Computed values

compound	space group	method	remark	formation energy [eV/atom]
Sr-Hg-Zn-Ga compound Sr2Hg3ZnGa4	P-4m2	r2SCAN meta-GGA	-	-0.38
K2PbI4	Imma	BEEF-vdW	-	-1.26
Ca2LaRuO6	P-1	GGA-PBEsol	-	-2.43
cobalt platinum nickel silicide CoPtNi2Si4	Pm	MS2	doubtful: it includes the strain energy of another functional's geometry	-0.44
magnesium scandium tantalum oxide Mg2ScTaO6	R3	RPA@r2SCAN	-	-3.28
Ta2SnO6	C2/m	TM	doubtful: it includes the strain energy of another functional's geometry	-2.48
Nb-Pt-Pd compound NbPt5Pd2	I4/mmm	LAK	doubtful: it includes the strain energy of another functional's geometry	-0.38
zirconium niobium carbide ZrNb5C4	P3m1	GGA-PBEsol	-	-0.48